{"compound": "B2 YIr", "space_group": "Pm-3m", "method": "r2SCAN meta-GGA", "reaction energy for release of solid Y [eV per Y atom]": 0.83}